Calculated properties

formula; system; theory; remark; result
amorphous mixed oxide of indium, gallium and zinc in the atomic proportions 5:1:6; "In atom (neighbours O at 2.10, 2.12, 2.20, 2.35, 2.37 and 2.39 Å; nearest metal Zn at 3.06 Å; 5.04 Å from the defect) at interstitial H (charge 0; as H on metal; nearest metals Zn at 1.7 Å, Zn at 1.8 Å, Ga at 2.9 Å, In at 3.0 Å and Zn at 3.1 Å)"; LAK on r²SCAN geometries; "a learned potential made the glass; the structure isn't a minimum in HSE06; this form is never the stable one in HSE06"; "net s spin on the atom (in its PAW sphere) -0.002 electrons; net p spin on the atom (in its PAW sphere) -0.001 electrons; net d spin on the atom (in its PAW sphere) 0.001 electrons"
amorphous mixed oxide of indium, gallium and zinc in the atomic proportions 2:3:1; "H atom (neighbours In at 1.80 Å (which has 4 O), Zn at 1.92 Å (4 O); nearest O at 2.66 and 2.70 Å) at an O vacancy holding one H (charge 0; as H on metal; the missing O was bonded to 1 In, 1 Ga and 1 Zn; nearest metals In at 1.9 Å, Zn at 2.1 Å, Ga at 2.3 Å, In at 3.3 Å and In at 3.4 Å)"; HSE06 on r²SCAN geometries; "a learned potential made the glass; it may ionize in a larger cell; this form is never the stable one in HSE06"; net s spin on the atom (in its PAW sphere) 0.048 electrons
non-crystalline InGaZnO4 formed by cooling at 270 kelvin per picosecond; "Ga atom (neighbours O at 1.81, 1.83, 1.89 and 1.93 Å; H at 2.04 Å; nearest metal Zn at 3.13 Å; 2.04 Å from the defect) at interstitial H (charge 0; as H on metal; nearest metals Zn at 1.8 Å, Ga at 2.0 Å, Zn at 2.7 Å, In at 3.1 Å and Ga at 3.1 Å)"; LAK on r²SCAN geometries; "a learned potential made the glass; the structure isn't a minimum in HSE06; this form is never the stable one in HSE06"; "net s spin on the atom (in its PAW sphere) -0.008 electrons; net p spin on the atom (in its PAW sphere) -0.005 electrons; net d spin on the atom (in its PAW sphere) 0.011 electrons"
amorphous GaZnO_x (Ga/Zn = 1/5); "Zn atom (neighbours O at 1.93, 2.06 and 2.10 Å; nearest metal Zn at 2.90 Å; 1.84 Å from the defect) with the most spin in its sphere at an O vacancy (charge +1; the missing O was bonded to 4 Zn; nearest metals Zn at 1.8 Å, Zn at 2.3 Å, Zn at 2.5 Å, Zn at 2.7 Å and Zn at 3.1 Å)"; HSE06 on r²SCAN geometries; "a learned potential made the glass; it may ionize in a larger cell; this form is never the stable one in HSE06"; "net s spin on the atom (in its PAW sphere) 0.121 electrons; net p spin on the atom (in its PAW sphere) 0.060 electrons; net d spin on the atom (in its PAW sphere) -0.006 electrons"
amorphous mixed oxide of indium, gallium and zinc in the atomic proportions 1:3:6; "In atom (neighbours O at 2.07, 2.10, 2.21, 2.21 and 2.21 Å; nearest metal Ga at 3.01 Å; 4.43 Å from the defect) at an O vacancy (charge +1; the missing O was bonded to 1 Ga and 3 Zn; nearest metals Zn at 1.7 Å, Zn at 1.7 Å, Zn at 2.5 Å, Ga at 2.8 Å and Zn at 3.1 Å)"; r²SCAN; "a learned potential made the glass; this form is never the stable one in HSE06"; "net s spin on the atom (in its PAW sphere) 0.001 electrons; net p spin on the atom (in its PAW sphere) -0.001 electrons; net d spin on the atom (in its PAW sphere) 0.000 electrons"
amorphous mixed oxide of indium, gallium and zinc in the atomic proportions 3:2:1; "O atom (neighbours Ga at 1.80 Å (which has 4 O), Ga at 1.84 Å (3 O), Zn at 1.97 Å (4 O); 3.05 Å from the defect) at an O vacancy (charge +1; the missing O was bonded to 1 In, 1 Ga and 1 Zn; nearest metals Ga at 1.9 Å, Zn at 2.5 Å, In at 2.6 Å, In at 3.1 Å and Ga at 3.4 Å)"; HSE06 on r²SCAN geometries; "a learned potential made the glass; it may ionize in a larger cell; this form is never the stable one in HSE06"; "net s spin on the atom (in its PAW sphere) 0.005 electrons; net p spin on the atom (in its PAW sphere) 0.038 electrons"
amorphous mixed oxide of indium, gallium and zinc in the atomic proportions 2:1:1; "H atom (neighbours Zn at 1.67 Å (which has 3 O), In at 1.83 Å (4 O); nearest O at 2.32 and 2.72 Å) at an O vacancy holding one H (charge 0; as H on metal; the missing O was bonded to 3 In and 1 Zn; nearest metals Ga at 1.7 Å, In at 1.8 Å, In at 2.3 Å, Zn at 2.9 Å and In at 3.6 Å)"; LAK on r²SCAN geometries; "a learned potential made the glass; this form is never the stable one in HSE06"; net s spin on the atom (in its PAW sphere) 0.002 electrons
Ga2O3 in the amorphous state; "O atom (neighbours Ga at 1.81 Å (which has 4 O), Ga at 1.87 Å (5 O), Ga at 2.01 Å (5 O); 2.74 Å from the defect) at an O vacancy holding one H (charge 0; as H on metal; the missing O was bonded to 2 Ga; nearest metals Ga at 1.2 Å, Ga at 2.2 Å, Ga at 3.2 Å, Ga at 3.5 Å and Ga at 3.5 Å)"; LAK on r²SCAN geometries; "a learned potential made the glass; this form is never the stable one in HSE06"; "net s spin on the atom (in its PAW sphere) 0.004 electrons; net p spin on the atom (in its PAW sphere) 0.033 electrons"
amorphous In-Ga oxide (In:Ga = 2:1); "Ga atom (neighbours O at 1.84, 1.88 and 1.89 Å; nearest metal Ga at 3.13 Å; 1.81 Å from the defect) with the most spin in its sphere at an O vacancy (charge +1; the missing O was bonded to 2 In and 2 Ga; nearest metals Ga at 1.8 Å, In at 2.5 Å, Ga at 2.6 Å, In at 2.8 Å and Ga at 3.4 Å)"; HSE06 on r²SCAN geometries; "a learned potential made the glass; it may ionize in a larger cell; this form is never the stable one in HSE06"; "net s spin on the atom (in its PAW sphere) 0.135 electrons; net p spin on the atom (in its PAW sphere) 0.111 electrons; net d spin on the atom (in its PAW sphere) 0.008 electrons"
amorphous mixed oxide of indium, gallium and zinc in the atomic proportions 1:1:4; "Ga atom (neighbours O at 1.79, 1.87, 1.87 and 1.90 Å; nearest metal Ga at 3.03 Å; 4.38 Å from the defect) at an O vacancy (charge +1; the missing O was bonded to 1 In, 1 Ga and 2 Zn; nearest metals Ga at 1.8 Å, Zn at 2.2 Å, In at 2.5 Å, Zn at 2.6 Å and Zn at 3.2 Å)"; HSE06 on r²SCAN geometries; "a learned potential made the glass; this form is never the stable one in HSE06"; "net s spin on the atom (in its PAW sphere) 0.006 electrons; net p spin on the atom (in its PAW sphere) 0.006 electrons; net d spin on the atom (in its PAW sphere) 0.002 electrons"
amorphous mixed oxide of indium, gallium and zinc in the atomic proportions 1:3:2; "H atom (neighbours In at 2.25 Å (which has 4 O); nearest O at 2.32 and 2.63 Å) with the most spin in its sphere at interstitial H (charge 0; as H on metal; nearest metals In at 2.2 Å, Ga at 2.7 Å, Ga at 2.9 Å, Zn at 3.0 Å and Zn at 3.0 Å)"; HSE06 on r²SCAN geometries; "a learned potential made the glass; this form is never the stable one in HSE06"; net s spin on the atom (in its PAW sphere) 0.332 electrons
amorphous Ga-Zn oxide (Ga:Zn = 2:1); "Zn atom (neighbours O at 1.93, 1.95, 1.99 and 2.01 Å; nearest metal Zn at 2.86 Å; 4.47 Å from the defect) at an O vacancy holding two H (charge +1; as two H on metals; the missing O was bonded to 2 Ga and 1 Zn; nearest metals Zn at 1.8 Å, Ga at 1.9 Å, Ga at 2.2 Å, Ga at 3.0 Å and Ga at 3.3 Å)"; LAK on r²SCAN geometries; "a learned potential made the glass; the structure isn't a minimum in HSE06; this form is never the stable one in HSE06"; "net s spin on the atom (in its PAW sphere) -0.001 electrons; net p spin on the atom (in its PAW sphere) 0.002 electrons; net d spin on the atom (in its PAW sphere) 0.012 electrons"
amorphous mixed oxide of indium, gallium and zinc in the atomic proportions 3:1:2; "In atom (neighbours O at 2.10, 2.16, 2.16 and 2.24 Å; nearest metal Zn at 3.01 Å; 2.1 Å from the defect) with the most spin in its sphere at an O vacancy (charge +1; the missing O was bonded to 3 In and 1 Zn; nearest metals Zn at 1.7 Å, In at 2.1 Å, In at 2.4 Å, In at 2.7 Å and In at 3.4 Å)"; r²SCAN; "a learned potential made the glass; it may ionize in a larger cell; this form is never the stable one in HSE06"; "net s spin on the atom (in its PAW sphere) 0.101 electrons; net p spin on the atom (in its PAW sphere) 0.062 electrons; net d spin on the atom (in its PAW sphere) 0.005 electrons"
amorphous InZnO_x (In/Zn = 2/1); "In atom (neighbours O at 2.07, 2.10, 2.11 and 2.33 Å; nearest metal In at 3.09 Å; 2.16 Å from the defect) at an O vacancy holding one H (charge 0; as H on metal; the missing O was bonded to 4 In; nearest metals In at 2.0 Å, In at 2.2 Å, In at 2.2 Å, In at 2.7 Å and Zn at 3.6 Å)"; LAK on r²SCAN geometries; "a learned potential made the glass; it may ionize in a larger cell; this form is never the stable one in HSE06"; "net s spin on the atom (in its PAW sphere) 0.042 electrons; net p spin on the atom (in its PAW sphere) 0.040 electrons; net d spin on the atom (in its PAW sphere) 0.007 electrons"
amorphous GaZnO_x (Ga/Zn = 1/2); "Zn atom (neighbours O at 1.88, 1.95, 2.00 and 2.02 Å; nearest metal Ga at 2.56 Å; 3.62 Å from the defect) at an O vacancy holding one H (charge 0; as H on metal; the missing O was bonded to 1 Ga and 2 Zn; nearest metals Zn at 1.4 Å, Zn at 2.0 Å, Ga at 2.6 Å, Ga at 3.2 Å and Zn at 3.5 Å)"; HSE06 on r²SCAN geometries; "a learned potential made the glass; this form is never the stable one in HSE06"; "net s spin on the atom (in its PAW sphere) -0.001 electrons; net p spin on the atom (in its PAW sphere) -0.002 electrons; net d spin on the atom (in its PAW sphere) 0.000 electrons"
amorphous GaZnO_x (Ga/Zn = 1/1); "Zn atom (neighbours O at 1.92, 1.94 and 2.04 Å; H at 1.84 Å; nearest metal Ga at 2.89 Å; 1.84 Å from the defect) at an O vacancy holding one H (charge 0; as H on metal; the missing O was bonded to 2 Ga and 2 Zn; nearest metals Ga at 1.6 Å, Ga at 1.7 Å, Zn at 2.1 Å, Zn at 2.4 Å and Zn at 2.9 Å)"; r²SCAN; "a learned potential made the glass; this form is never the stable one in HSE06"; "net s spin on the atom (in its PAW sphere) 0.008 electrons; net p spin on the atom (in its PAW sphere) 0.013 electrons; net d spin on the atom (in its PAW sphere) 0.008 electrons"
amorphous InGaO_x (In/Ga = 1/2); "Ga atom (neighbours O at 1.83, 1.89 and 1.95 Å; nearest metal Ga at 2.91 Å; 1.92 Å from the defect) with the most spin in its sphere at an O vacancy holding one H (charge 0; as H on metal; the missing O was bonded to 2 Ga; nearest metals Ga at 1.6 Å, Ga at 1.9 Å, Ga at 2.6 Å, In at 3.2 Å and Ga at 3.5 Å)"; LAK on r²SCAN geometries; "a learned potential made the glass; it may ionize in a larger cell; this form is never the stable one in HSE06"; "net s spin on the atom (in its PAW sphere) 0.196 electrons; net p spin on the atom (in its PAW sphere) 0.140 electrons; net d spin on the atom (in its PAW sphere) -0.001 electrons"
amorphous InZnO_x (In/Zn = 1/1); "Zn atom (neighbours O at 1.97, 1.99, 2.13 and 2.17 Å; H at 1.76 Å; nearest metal Zn at 2.92 Å; 1.76 Å from the defect) at interstitial H (charge 0; as H on metal; nearest metals Zn at 1.7 Å, Zn at 1.8 Å, In at 3.0 Å, In at 3.1 Å and Zn at 3.2 Å)"; r²SCAN; "a learned potential made the glass; the structure isn't a minimum in HSE06; this form is never the stable one in HSE06"; "net s spin on the atom (in its PAW sphere) -0.005 electrons; net p spin on the atom (in its PAW sphere) 0.025 electrons; net d spin on the atom (in its PAW sphere) 0.051 electrons"
amorphous GaZnO_x (Ga/Zn = 5/1); "H atom (neighbours Ga at 1.62 Å (which has 3 O), Zn at 1.79 Å (3 O); nearest O at 2.58 and 2.61 Å) at an O vacancy holding one H (charge 0; as H on metal; the missing O was bonded to 2 Ga and 1 Zn; nearest metals Ga at 1.8 Å, Ga at 2.0 Å, Zn at 2.4 Å, Ga at 3.1 Å and Ga at 3.1 Å)"; HSE06 on r²SCAN geometries; "a learned potential made the glass; this form is never the stable one in HSE06"; net s spin on the atom (in its PAW sphere) 0.001 electrons
amorphous mixed oxide of indium, gallium and zinc in the atomic proportions 1:1:2; "O atom (neighbours Ga at 1.83 Å (which has 3 O), Ga at 1.84 Å (4 O), Zn at 2.05 Å (4 O); 3.64 Å from the defect) at an O vacancy (charge +1; the missing O was bonded to 1 In, 1 Ga and 2 Zn; nearest metals Zn at 2.2 Å, Ga at 2.3 Å, In at 2.5 Å, Zn at 2.7 Å and Zn at 2.9 Å)"; HSE06 on r²SCAN geometries; "a learned potential made the glass; this form is never the stable one in HSE06"; "net s spin on the atom (in its PAW sphere) 0.008 electrons; net p spin on the atom (in its PAW sphere) 0.082 electrons"
amorphous InZnO_x (In/Zn = 1/2); "H atom (neighbours Zn at 1.66 Å (which has 3 O), In at 2.18 Å (5 O); nearest O at 2.35 and 2.47 Å) with the most spin in its sphere at interstitial H (charge 0; as H on metal; nearest metals Zn at 1.7 Å, In at 2.2 Å, Zn at 2.3 Å, Zn at 2.7 Å and In at 3.2 Å)"; HSE06 on r²SCAN geometries; "a learned potential made the glass; the structure isn't a minimum in HSE06; this form is never the stable one in HSE06"; net s spin on the atom (in its PAW sphere) 0.239 electrons
amorphous mixed oxide of indium, gallium and zinc in the atomic proportions 4:2:3; "O atom (neighbours Ga at 1.81 Å (which has 3 O), In at 2.05 Å (6 O), In at 2.11 Å (5 O); 2.64 Å from the defect) at an O vacancy (charge +1; the missing O was bonded to 1 In, 1 Ga and 1 Zn; nearest metals Ga at 1.7 Å, Zn at 1.9 Å, In at 2.1 Å, In at 3.2 Å and Ga at 3.3 Å)"; LAK on r²SCAN geometries; "a learned potential made the glass; this form is never the stable one in HSE06"; "net s spin on the atom (in its PAW sphere) 0.005 electrons; net p spin on the atom (in its PAW sphere) 0.074 electrons"
amorphous mixed oxide of indium, gallium and zinc in the atomic proportions 2:1:2; "O atom (neighbours Zn at 2.03 Å (which has 4 O), In at 2.18 Å (5 O), In at 2.19 Å (5 O), In at 2.21 Å (5 O); 2.37 Å from the defect) at an O vacancy holding two H (charge +1; as two H on metals; the missing O was bonded to 3 In and 1 Zn; nearest metals In at 2.0 Å, Zn at 2.1 Å, In at 2.3 Å, In at 2.5 Å and Zn at 3.6 Å)"; r²SCAN; "a learned potential made the glass; the structure isn't a minimum in HSE06; this form is never the stable one in HSE06"; "net s spin on the atom (in its PAW sphere) 0.003 electrons; net p spin on the atom (in its PAW sphere) 0.076 electrons"
amorphous InGaO_x (In/Ga = 1/5); "O atom (neighbours Ga at 1.86 Å (which has 4 O), Ga at 1.89 Å (5 O), In at 2.15 Å (4 O); 5.02 Å from the defect) at an O vacancy holding one H (charge 0; as H on metal; the missing O was bonded to 3 Ga; nearest metals Ga at 1.7 Å, Ga at 1.9 Å, Ga at 2.2 Å, In at 3.1 Å and Ga at 3.4 Å)"; LAK on r²SCAN geometries; "a learned potential made the glass; this form is never the stable one in HSE06"; "net s spin on the atom (in its PAW sphere) 0.010 electrons; net p spin on the atom (in its PAW sphere) 0.068 electrons"
amorphous InZnO_x (In/Zn = 1/3); "O atom (neighbours In at 2.02 Å (which has 4 O), Zn at 2.03 Å (4 O), Zn at 2.03 Å (4 O), Zn at 2.35 Å (4 O); 2.79 Å from the defect) at an O vacancy (charge +1; the missing O was bonded to 1 In and 3 Zn; nearest metals Zn at 1.9 Å, Zn at 1.9 Å, Zn at 2.5 Å, In at 2.6 Å and In at 3.3 Å)"; HSE06 on r²SCAN geometries; "a learned potential made the glass; it may ionize in a larger cell; this form is never the stable one in HSE06"; "net s spin on the atom (in its PAW sphere) 0.008 electrons; net p spin on the atom (in its PAW sphere) 0.035 electrons"
amorphous mixed oxide of indium, gallium and zinc in the atomic proportions 4:1:1; "Zn atom (neighbours O at 1.87, 1.91 and 1.93 Å; nearest metal In at 3.05 Å; 1.96 Å from the defect) at an O vacancy holding one H (charge 0; as H on metal; the missing O was bonded to 1 In and 2 Ga; nearest metals In at 1.9 Å, Zn at 2.0 Å, In at 2.4 Å, In at 2.5 Å and Ga at 3.4 Å)"; HSE06 on r²SCAN geometries; "a learned potential made the glass; the structure isn't a minimum in HSE06; this form is never the stable one in HSE06"; "net s spin on the atom (in its PAW sphere) 0.003 electrons; net p spin on the atom (in its PAW sphere) 0.016 electrons; net d spin on the atom (in its PAW sphere) 0.016 electrons"
amorphous InGaO_x (In/Ga = 1/1); "In atom (neighbours O at 2.14, 2.14, 2.16, 2.17, 2.23 and 2.28 Å; nearest metal In at 3.25 Å; 4.87 Å from the defect) at an O vacancy holding two H (charge +1; as H2; the missing O was bonded to 3 Ga; nearest metals Ga at 1.8 Å, Ga at 2.2 Å, Ga at 2.3 Å, Ga at 3.3 Å and In at 3.4 Å)"; LAK on r²SCAN geometries; "a learned potential made the glass; it may ionize in a larger cell; this form is never the stable one in HSE06"; "net s spin on the atom (in its PAW sphere) 0.007 electrons; net p spin on the atom (in its PAW sphere) 0.004 electrons; net d spin on the atom (in its PAW sphere) 0.001 electrons"
amorphous In-Ga-Zn oxide (In:Ga:Zn = 2:1:3); "In atom (neighbours O at 2.09, 2.11, 2.11, 2.14 and 2.22 Å; nearest metal Zn at 3.15 Å; 2.44 Å from the defect) at an O vacancy (charge +1; the missing O was bonded to 2 In, 1 Ga and 1 Zn; nearest metals In at 2.4 Å, In at 2.4 Å, Zn at 2.5 Å, Ga at 2.7 Å and Ga at 3.2 Å)"; HSE06 on r²SCAN geometries; "a learned potential made the glass; it may ionize in a larger cell; this form is never the stable one in HSE06"; "net s spin on the atom (in its PAW sphere) 0.006 electrons; net p spin on the atom (in its PAW sphere) 0.004 electrons; net d spin on the atom (in its PAW sphere) 0.001 electrons"